{"compound": "θ-Al2Cu", "system": "Zr_Al center, with 3.12% zirconium", "method": "r2SCAN", "mean density of states in a window of roughly ±0.4 eV centred on EF [states/eV per atom]": 0.273}
{"compound": "tetragonal Cd5SeTe4", "space_group": "I-4m2", "method": "MACE-MPA-0 (machine-learned potential)", "lowest zone-center optical phonon frequency (negative if imaginary) [cm-1]": 28.44}